Calculations on TaRhSn in F-43m with r2SCAN meta-GGA yield a compression modulus of 181 GPa.
With r2SCAN meta-GGA, we obtain for CaLa$_{3}$In$_{12}$ in P4/mmm a compression modulus of 51 GPa.
Calculations on YMg3Pt in P21/m with r2SCAN meta-GGA yield a compression modulus of 58 GPa.
With r²SCAN+rVV10, we obtain for Ba$_{2}$ZrSeS$_{3}$ in Immm a compression modulus of 59 GPa.